GaAl6N3P4 (No. 160), neutral phosphorus-on-nitrogen antisite defect (next to 3 Al and 1 Ga), 42 atoms per supercell, pure elements as reference
functional: DFT-PBEsol
defect formation energy: -0.09 eV

BaZnBiSb (I4/mmm), (100) surface, 11.3 Å film
functional: hybrid DFT (HSE06)
electronic DOS in a window of about ±0.2 eV centered on the Fermi energy: 0.310 states/eV per atom

SrNi2Sb2 (No. 129)
functional: PET-OMat-S (machine-learned potential)
lowest optical phonon frequency at Γ (imaginary shown as negative): 28.44 cm-1

CrV2WN4 (No. 187), neutral vanadium vacancy, 32 atoms per supercell, pure elements as reference
functional: r2SCAN+rVV10
remark: doubtful: the cells may be in different spin or electronic states, so their differences needn't come from the stated change
defect formation energy: 2.20 eV

CsZn4P2As (No. 123), gallium substitutional on zinc, substitution level 1/16
functional: hybrid DFT (HSE06)
calculated widest band gap in the vicinity of the Fermi level: 0.284 eV
calculated energy of the lowest unoccupied state relative to the highest occupied state: 0.000 eV

Ca5MgS6 (C2/m), (010) surface, 5.9 Å film
functional: hybrid DFT (HSE06)
calculated minimum vertical band gap: 2.465 eV

Na2Ga2O2SSe (No. 6), neutral sulfur-on-selenium antisite defect, simulation box of 32 atoms
functional: DFT (r2SCAN)
calculated widest band gap in the vicinity of the Fermi level: 3.041 eV
calculated energy of the lowest unoccupied state relative to the highest occupied state: 3.041 eV

YScIn2N4 (I-4m2), (100) surface, 11.8 Å film
functional: hybrid DFT (HSE06)
valence band maximum below the vacuum level: 4.33 eV

Pt6Ir4AlCo (No. 38)
functional: hybrid DFT (HSE06)
remark: not the ground state
electronic DOS in a window of about ±0.4 eV centered on the Fermi energy: 0.492 states/eV per atom
spin polarisation in the vicinity of the Fermi level: 1.26 %
highest spin moment of any atom: 2.457 μ_B

Mg6Pd8SbAs (No. 10)
functional: DFT (r2SCAN)
density: 7.753 g/cm3
average nearest-neighbor distance: 2.712 Å
unit-cell parameter a: 7.768 Å
length of lattice vector b: 4.489 Å
lattice constant c: 7.787 Å
lattice parameter β (conventional cell): 109.7 °

Pt2AuAg8(001) (No. 12), 6.1 Å thick
functional: optB88-vdW
remark: doubtful: it includes the strain energy of another functional's geometry
E_surf: 1.49 J/m2

BaNiO2, (100) film, about 14 Å thick, with S for the outermost O
functional: DFT-PBEsol
electronic DOS in a window of about ±0.2 eV centered on the Fermi energy: 0.288 states/eV per atom
spin polarisation in the vicinity of the Fermi level: 12.12 %
highest spin moment of any atom: 0.152 μ_B